Computed values

Task: estimate the MACE-MPA-0 (machine-learned potential) result for the (001) surface of AgCsS₃ [No. 15] (10.3 Å film).
Answer: surface energy γ 0.11 J/m^2

Task: estimate the r2SCAN-L result for Pd13Te3 [Fd-3m].
Answer: DOS within ~0.4 eV of EF 0.625 states/eV per atom